Calculated properties

1. tetragonal GeO<sub>4</sub>Si (I4<sub>1</sub>md, #109), uniaxial strain ∥ [001]: +2%: PBEsol+D3(BJ) volume 8.7 Å³/atom
2. rhombohedral SSeZn<sub>2</sub> (R-3m, #166): DFT (r2SCAN) theoretical band gap 0.00 eV
3. trigonal GeIr<sub>2</sub>Pd<sub>2</sub>Si (P3m1, #156): DFT-PBE lattice constant a 4.121 Å, lattice constant c 6.197 Å, density 12.72 g/cm³, mean distance to the nearest neighbour 2.486 Å, shortest distance from Ge to its first shell of neighbours 2.465 Å, longest distance from Ge to its first shell of neighbours 2.566 Å
4. trigonal N<sub>6</sub>Nb<sub>2</sub>Ti<sub>3</sub>Zr (P3m1, #156), external pressure of 8 GPa: DFT-PBE volume 10.2 Å³/atom